formula, case, theory, remark, harmonic wavenumber of the band's lowest mode [cm-1], harmonic wavenumber of the band's highest mode [cm-1]
Q³ α-cristobalite SiO2(101) surface (4.9 SiOH nm⁻²), "band of the bend of CH bonded to two C and Ir (the 4th highest in wavenumber of 5 such; 2 modes per cell) at the reacting site after the step O-H* + Ir(MeCp)(chd) → O-Ir(chd)* + MeCpH (chd = 1,3-cyclohexadiene), 1.6 nm² cell", r2SCAN+rVV10, such values missed their lab check in r2SCAN+rVV10; the product may have lower forms, 895, 925